DFT results

[r²SCAN+rVV10] α-cristobalite SiO2(101) terminated by 4.9 non-geminal single silanol groups per nm², reaction O-Hf(NEtMe)3* + AcOH → O-Hf(NEtMe)2(OAc)* + HNEtMe (co-reactant's ligand exchange; following O-H* + Hf(NEtMe)4 → O-Hf(NEtMe)3* + HNEtMe; the grafted Hf is bonded to one O and one OH of the surface), 1.63 nm² cell (remark: the saddle may be that of another motion): H-N distance at the transition state (a bond that the reaction forms) = 1.73 Å, Hf-O distance at the transition state (a bond that the reaction forms) = 3.38 Å, O-H distance at the transition state (a bond that the reaction breaks) = 1.02 Å, Hf-N distance at the transition state (a bond that the reaction breaks) = 2.11 Å, lower bound on the transition state's imaginary frequency = 43 cm-1
[r²SCAN+rVV10] amorphous Si3N4 with 4.3 NH2 and 4.3 NH per nm², reaction N-H* + Hf(NMe2)4 → N-Hf(NMe2)3* + HNMe2 (Hf(NMe2)4 = tetrakis(dimethylamido)hafnium), 1.16 nm² cell (remark: crowded by its periodic images; one patch of a glass that a learned potential made; the slab has a lower form): H-N distance at the transition state (a bond that the reaction forms) = 1.27 Å, Hf-N distance at the transition state (a bond that the reaction forms) = 2.56 Å, N-H distance at the transition state (a bond that the reaction breaks) = 1.32 Å, Hf-N distance at the transition state (a bond that the reaction breaks) = 2.33 Å, lower bound on the transition state's imaginary frequency = 873 cm-1, zero-point correction to the transition-state energy (relative to the separated reactants) = 0.06 eV
[r²SCAN+rVV10] bare TiN(100), reaction ethanedithiol → C2H5S2* + H* (by S-H scission, with the H going to the surface's N; ethanedithiol = 1,2-ethanedithiol), 1.16 nm² cell: H-N distance at the transition state (a bond that the reaction forms) = 1.51 Å, S-H distance at the transition state (a bond that the reaction breaks) = 1.53 Å, lower bound on the transition state's imaginary frequency = 700 cm-1